Simulation summary

Task: estimate the HSE06+D3 result for CClF₃ (Cmc2₁) (P = 2 GPa).
Answer: longest distance from F to its first shell of neighbours 1.333 Å and change in volume -15.91 %

Task: estimate the PBEsol result for γ′-TiCo₃.
Answer: density 8.315 g/cm³

Task: estimate the mTASK result for SrRuTeO₆ (P312) (biaxially strained by -2.25% in the (0001) plane).
Answer: net magnetic moment 0.22 μB per atom

Q: What does rVV10 give for C4Cl3CoO4Si (R3) (+1.5% uniaxial strain along [11-20], other dimensions held)?
A: The mean electron effective mass is 3.74 electron masses.

Q: What does LDA give for ordered Hf₁.₅Zr₀.₅CTe (P3m1) (remark: doubtful: it includes the strain energy of another functional's geometry)?
A: The formation energy is -0.96 eV per atom.

Task: estimate the PBEsol result for RbPrSe₂ (R-3m) (+2.4% (10-10) biaxial strain, out-of-plane dimension fixed) (remark: doubtful: the cells may be in different spin or electronic states, so their differences needn't come from the stated change).
Answer: density of states within about 0.2 eV of the Fermi level 1.609 states/eV per atom, mean Fermi velocity 0.465 10⁵ m/s and energy relative to the unstrained cell -6.487 meV/atom

Q: What does HSE06 give for Cr2Cu5Ni (I4/mmm)?
A: The calculated band gap is 0.00 eV.

Q: What does r2SCAN give for K₂NbCl₂Br₄ (C2/m) (P = 1 GPa)?
A: The density of states within about 0.2 eV of the Fermi level is 0.972 states/eV per atom.

Task: estimate the sX-LDA result for C₁₀HgMn₂O₁₀ (P-1) (P = 3 GPa).
Answer: calculated smallest direct gap 3.384 eV

Task: estimate the r2SCAN result for MgCu₂SiSSe₃ (Cm) (biaxially strained by -0.8% in the (001) plane).
Answer: volume 20.9 Å³ per atom

Q: What does LDA give for SnTaVS₆ (P-31m) (remark: not the ground state)?
A: The density of states within about 0.4 eV of the Fermi level is 0.495 states/eV per atom, the spin polarisation near the Fermi level is 28.40 % and the largest spin moment on one atom is 0.455 μB.

Task: estimate the PBEsol result for PtNi₆Au (P4/mmm) (-2.25% (001) biaxial strain, out-of-plane dimension fixed).
Answer: mean distance to the nearest neighbour 2.502 Å, shortest distance from Ni to its first shell of neighbours 2.502 Å and longest distance from Ni to its first shell of neighbours 2.554 Å

Task: estimate the r²SCAN+D3(BJ) result for ZrICl (P-1).
Answer: formation energy -1.62 eV per atom

Q: What does PBEsol give for Mn₃Fe₄Co (P2/m) (P = 20 GPa)?
A: The net magnetic moment is 1.43 μB per atom.

Q: What does PET-OMat-S (machine-learned potential) give for Ti₆ZnGa (Pm-3)?
A: The volume is 16.2 Å³ per atom.

Q: What does r²SCAN+D3(BJ) give for C₅H₈BrIN₂OTe (P-1)?
A: The formation energy is -0.29 eV per atom.